According to HSE06 hybrid DFT, Br4 Cl2 Ir1 K2(110) (space group C2/m, monoclinic) (d$_{slab}$ = 11.5 Å) (remark: doubtful: it includes the strain energy of another functional's geometry) has a surface energy γ of 0.04 J/m^2.
According to HSE12s, Ca2 O3 Zn1(110) (space group Cmc2$_1$, orthorhombic) (d$_{slab}$ = 11.2 Å) (remark: doubtful: it includes the strain energy of another functional's geometry) has a surface energy γ of 1.41 J/m^2.
According to r2SCAN meta-GGA, Hf1 N6 Y5(010) (space group C2/m, monoclinic) (d$_{slab}$ = 15.2 Å) has a surface energy γ of 2.22 J/m^2.
According to vdW-DF-C09, Hf2 Ni2 Zn3(001) (space group C2/m, monoclinic) (d$_{slab}$ = 11.6 Å) (remark: doubtful: it includes the strain energy of another functional's geometry) has a surface energy γ of 2.27 J/m^2.